Simulation summary

r2SCAN-D4//ωB97X-D3(BJ) run on protonolysis channel of the gas-phase TiBr4 + CH3C(O)OH reaction leading to Ti(CH3C(O)O)Br3 + HBr (remark: the same calculation in ωB97M-V missed its lab check on activation energies) finished: enthalpy of activation at 298 K (singlet pathway, from separated reactants) = 6.8 kJ/mol
ωB97M-V//ωB97X-D3(BJ) run on gas-phase oxidative-addition pathway from MoI4 + CH4 to MoH(CH3)I4 (remark: this method missed its lab check on activation energies) finished: enthalpy of activation at 298 K (singlet pathway, from separated reactants) = 215.1 kJ/mol
r2SCAN-D4//ωB97X-D3(BJ) run on gas-phase formation of Al(CH3S)(CH3)2 and CH4 from Al(CH3)3 and CH3SH by protonolysis (remark: the same calculation in ωB97M-V missed its lab check on activation energies) finished: enthalpy of activation at 298 K (singlet pathway, from separated reactants) = -11.3 kJ/mol
r2SCAN-D4//ωB97X-D3(BJ) run on gas-phase addition pathway from WOF4 + HBr to W(OH)BrF4 (remark: not checked against measurements) finished: enthalpy of activation at 298 K (singlet pathway, from separated reactants) = 61.7 kJ/mol
PBE0-D3(BJ)//ωB97X-D3(BJ) run on metathesis reaction MoH(O)2Br + SiH4 → MoH2(O)2 + SiH3Br in the gas phase (remark: not checked against measurements; the saddle lies below the separated products) finished: enthalpy of activation at 298 K (singlet pathway, from separated reactants) = 70.2 kJ/mol
PBE0-D3(BJ)//ωB97X-D3(BJ) run on the gas-phase oxidative addition IrCl(CO)3 + HI → IrHClI(CO)3 (remark: the same calculation in ωB97M-V missed its lab check on activation energies) finished: enthalpy of activation at 298 K (singlet pathway, from separated reactants) = 12.5 kJ/mol
CCSD(T)//ωB97X-D3(BJ) (ωB97X-V for some structures) run on gas-phase silylation reaction NiCl2 + SiHCl3 → Ni(SiCl3)Cl + HCl (remark: not checked against measurements; the saddle lies below the separated products; a large T1 diagnostic; its basis overbinds saddles with such heavy atoms, so the barrier is probably too low) finished: enthalpy of activation at 298 K (singlet pathway, from separated reactants) = 32.0 kJ/mol
r2SCAN-D4//ωB97X-D3(BJ) run on gas-phase oxidative-addition pathway from RhH(CO)3 + CH3CH2I to RhH(C2H5)I(CO)3 (remark: the same calculation in ωB97M-V missed its lab check on activation energies; backside and radical paths weren't searched) finished: enthalpy of activation at 298 K (singlet pathway, from separated reactants) = 89.8 kJ/mol
PBE0-D3(BJ)//ωB97X-D3(BJ) run on gas-phase formation of Al(CH3)(OH)2 and CH4 from Al(CH3)2(OH) and H2O by protonolysis (remark: the same calculation in ωB97M-V missed its lab check on activation energies) finished: enthalpy of activation at 298 K (singlet pathway, from separated reactants) = -17.8 kJ/mol
PBE0-D3(BJ)//ωB97X-D3(BJ) run on gas-phase formation of Ta(CH3S)Cl4 and HCl from TaCl5 and CH3SH by protonolysis (remark: the same calculation in ωB97M-V missed its lab check on activation energies; the saddle lies below the separated products) finished: enthalpy of activation at 298 K (singlet pathway, from separated reactants) = 5.5 kJ/mol
ωB97M-V//ωB97X-D3(BJ) (ωB97X-V for some structures) run on gas-phase formation of WH2(O)F2 and HF from WH(O)F3 and H2 by protonolysis (remark: this method missed its lab check on activation energies) finished: enthalpy of activation at 298 K (singlet pathway, from separated reactants) = 152.3 kJ/mol
ωB97M-V//ωB97X-D3(BJ) run on the gas-phase addition Nb((CH3)3CN)(N(CH3)2)3 + Si2H6 → Nb(SiH3NC(CH3)3)(N(CH3)2)3(SiH3) (remark: not checked against measurements) finished: enthalpy of activation at 298 K (singlet pathway, from separated reactants) = 82.0 kJ/mol
r2SCAN-D4//ωB97X-D3(BJ) run on the gas-phase abstraction Cu(dmap)2 + CH3 → Cu(CH3N(CH3)CH2C(CH3)O)(dmap) + CH4, dmap: 1-dimethylamino-2-propoxide (remark: the same calculation in ωB97M-V missed its lab check on activation energies; spin-contaminated) finished: enthalpy of activation at 298 K (singlet pathway, from separated reactants) = 3.3 kJ/mol
PW6B95-D3(BJ)//ωB97X-D3(BJ) run on the gas-phase protolysis Ni(CH2CHCH2)2 + PH3 → Ni(CH2CHCH2)(PH2) + CH3CHCH2 (remark: the same calculation in ωB97M-V missed its lab check on activation energies) finished: enthalpy of activation at 298 K (singlet pathway, from separated reactants) = 95.3 kJ/mol
ωB97M-V//ωB97X-D3(BJ) run on gas-phase abstraction Rh(EtCp)(CO)2 + O → Rh(cyclo[C(CHCH3)CHCHCHCH])(CO)2 + OH (remark: this method missed its lab check on activation energies) finished: transition-state enthalpy relative to the separated reactants at 298 K for the triplet pathway = -37.9 kJ/mol
PBE0-D3(BJ)//ωB97X-D3(BJ) run on gas-phase addition pathway from RuOF4 + HI to Ru(OH)F4I (remark: not checked against measurements; spin-contaminated) finished: enthalpy of activation at 298 K (singlet pathway, from separated reactants) = 104.2 kJ/mol
ωB97M-V//ωB97X-D3(BJ) run on the gas-phase protolysis MnCp2 + HBr → MnCpBr + CpH (remark: this method missed its lab check on activation energies; a ground state's spin is unsure) finished: activation enthalpy at 298 K (from separated reactants, sextet path) = 10.3 kJ/mol
PW6B95-D3(BJ)//ωB97X-D3(BJ) run on bimolecular gas-phase abstraction step Cl + Nb(CH3)3Cl2 → Nb(CH2)(CH3)2Cl2 + HCl (remark: the same calculation in ωB97M-V missed its lab check on activation energies) finished: activation enthalpy at 298 K relative to the separated reactants on the doublet surface = -26.7 kJ/mol
r2SCAN-D4//ωB97X-D3(BJ) run on gas-phase protonolysis of CpTa(CO)4 by PH3, giving Ta(PH2)(CO)4 and CpH (remark: the same calculation in ωB97M-V missed its lab check on activation energies; the saddle lies below the separated products) finished: enthalpy of activation at 298 K (singlet pathway, from separated reactants) = 171.4 kJ/mol
ωB97M-V//ωB97X-D3(BJ) run on gas-phase protolysis Ti(N(CH3)2)3Cp + HCOOH → Ti(N(CH3)2)3(HCOO) + CpH (remark: this method missed its lab check on activation energies; part of the path wasn't followed, so the barrier may be higher) finished: enthalpy of activation at 298 K (singlet pathway, from separated reactants) = 76.0 kJ/mol
CCSD(T)//ωB97X-D3(BJ) run on gas-phase formation of SiI2(CH3)2 and CH4 from SiI(CH3)3 and HI by protonolysis (remark: the same calculation in ωB97M-V missed its lab check on activation energies; its basis overbinds saddles with such heavy atoms, so the barrier is probably too low) finished: enthalpy of activation at 298 K (singlet pathway, from separated reactants) = 158.1 kJ/mol
ωB97M-V//ωB97X-D3(BJ) (ωB97X-V for some structures) run on metathesis reaction WO(CH3)F3 + Al(CH3)3 → WO(CH3)2F2 + Al(CH3)2F in the gas phase (remark: not checked against measurements) finished: enthalpy of activation at 298 K (singlet pathway, from separated reactants) = -53.8 kJ/mol
CCSD(T)//ωB97X-D3(BJ) run on gas-phase formation of Mo(OH)2Cl3 and HCl from Mo(OH)Cl4 and H2O by protonolysis (remark: the same calculation in ωB97M-V missed its lab check on activation energies; its basis overbinds saddles with such heavy atoms, so the barrier is probably too low) finished: activation enthalpy at 298 K relative to the separated reactants on the doublet surface = 7.6 kJ/mol
ωB97M-V//ωB97X-D3(BJ) run on gas-phase ligand exchange Al(CH3)2Cl + Si(CH3)3(N(CH3)2) → Al(N(CH3)2)(CH3)Cl + Si(CH3)4 (remark: not checked against measurements) finished: enthalpy of activation at 298 K (singlet pathway, from separated reactants) = 51.6 kJ/mol
ωB97M-V//ωB97X-D3(BJ) run on gas-phase formation of WH2(CH3)4 and CH4 from WH(CH3)5 and H2 by protonolysis (remark: this method missed its lab check on activation energies) finished: enthalpy of activation at 298 K (singlet pathway, from separated reactants) = 27.5 kJ/mol
r2SCAN-D4//ωB97X-D3(BJ) run on the gas-phase oxidative addition Ru(CH3)Cp(CO) + H2O → RuH(CH3)Cp(OH)(CO) (remark: the same calculation in ωB97M-V missed its lab check on activation energies) finished: enthalpy of activation at 298 K (singlet pathway, from separated reactants) = 10.2 kJ/mol
PBE0-D3(BJ)//ωB97X-D3(BJ) run on the gas-phase ligand exchange In(CH3)3 + Si(CH3)3(N(CH3)2) → In(N(CH3)2)(CH3)2 + Si(CH3)4 (remark: not checked against measurements) finished: enthalpy of activation at 298 K (singlet pathway, from separated reactants) = 117.2 kJ/mol
CCSD(T)//ωB97X-D3(BJ) run on gas-phase formation of Ga(OH)3 and C2H6 from Ga(C2H5)(OH)2 and H2O by protonolysis (remark: the same calculation in ωB97M-V missed its lab check on activation energies; its basis overbinds saddles with such heavy atoms, so the barrier is probably too low) finished: enthalpy of activation at 298 K (singlet pathway, from separated reactants) = 71.7 kJ/mol
PBE0-D3(BJ)//ωB97X-D3(BJ) run on metathesis reaction SiHCl(CH3)2 + BH3 → SiH2ClCH3 + BH2CH3 in the gas phase (remark: not checked against measurements) finished: enthalpy of activation at 298 K (singlet pathway, from separated reactants) = 29.1 kJ/mol
r2SCAN-D4//ωB97X-D3(BJ) run on gas-phase formation of TaF2I3 and HF from TaF3I2 and HI by protonolysis (remark: the same calculation in ωB97M-V missed its lab check on activation energies; the saddle lies below the separated products) finished: enthalpy of activation at 298 K (singlet pathway, from separated reactants) = 28.8 kJ/mol
PW6B95-D3(BJ)//ωB97X-D3(BJ) run on vapor-phase exchange reaction of Ga(C2H5)3 with SiH3N(CH3)2 yielding Ga(N(CH3)2)(C2H5)2 and SiH3CH2CH3 (remark: not checked against measurements) finished: enthalpy of activation at 298 K (singlet pathway, from separated reactants) = 44.6 kJ/mol
PBE0-D3(BJ)//ωB97X-D3(BJ) run on gas-phase abstraction Ru(C6H6)(chd) + Br → Ru(cyclo[CH2CHCHCHCHCH])(C6H6) + HBr, chd: 1,3-cyclohexadiene (remark: the same calculation in ωB97M-V missed its lab check on activation energies; the saddle lies below the separated products) finished: activation enthalpy at 298 K relative to the separated reactants on the doublet surface = -49.5 kJ/mol